Computed values

Q: What does GFN1-xTB (tight binding) give for In4NAs3 in P3m1 (at 6 GPa)?
A: The lowest optical phonon at the zone centre (negative if imaginary) is -40.11 cm⁻¹.

Task: estimate the rVV10 result for Hf$_{2}$GeS$_{4}$Se$_{2}$ in No. 8 (-1% strain applied along the [010] axis).
Answer: volume 23.7 Å³/atom

Q: What does LDA give for TaZr$_{2}$ in No. 191?
A: The elastic constant C13 is 74.47 GPa, the elastic constant C33 is 286.9 GPa, the elastic constant C44 is 20.07 GPa, the Poisson's ratio (Hill average) is 0.387, the longitudinal speed of sound in a polycrystal is 4.238 km/s and the transverse speed of sound in a polycrystal is 1.822 km/s.

Q: What does rSCAN give for Ta$_{2}$WMoSe$_{8}$ in No. 156?
A: The calculated band gap is 0.00 eV.

Q: What does r2SCAN give for In3B2As4Sb in R3m?
A: The density is 5.550 g/cm³, the mean distance to the nearest neighbour is 2.360 Å, the lattice constant a is 4.015 Å, the lattice constant c is 50.63 Å and the mean distance from the In site to its 4 nearest neighbours is 2.625 Å.

Task: estimate the HISS result for NaZnCl$_{3}$ in No. 148.
Answer: volume 22.2 Å³/atom

Task: estimate the LDA result for RbIn$_{2}$TlSe$_{4}$ in No. 187.
Answer: calculated band gap 0.58 eV

Task: estimate the SCAN result for CaZnOTe in P63mc.
Answer: hole mass (harmonic mean over directions) 0.311 m_e